DFT (r2SCAN) gives CaMnN3 in No. 63 a density of 3.61 g/cc.
DFT (r2SCAN) predicts that Ag2In3 in No. 164 (remark: elastically unstable) has a density of 8.13 g/cc.
DFT (r2SCAN) gives ordered BaMg2Ga1.5Al0.5 in No. 115 a density of 3.83 g/cc.
r²SCAN+rVV10 gives C14H14Cl2N4Pb in No. 13 a density of 2.10 g/cc.